DFT results

otherwise hydrogen-terminated 4H-SiC(0001) surface with steps one bilayer high, reaction Cl* + H* → HCl(g) (recombinative desorption) at an atom of a step's edge and a top atom bonded to it (C-Cl and Si-H), 2.62 nm² surface cell; r2SCAN+rVV10 (remark: other bonds change too; the surface rearranged as it relaxed); ΔZPE of reaction (to separated products) -0.10 eV
Ti(0001) with a terrace F coverage of 0.8 nm⁻², etch step *Ti + *F → TiF(g) (the Ti is an adatom, and takes F from the terrace), 1.19 nm² surface cell; r2SCAN+rVV10 (remark: r2SCAN+rVV10's magnetism here may be an artefact; the open-shell product is less sure); ΔZPE of reaction with the products at infinite separation -0.04 eV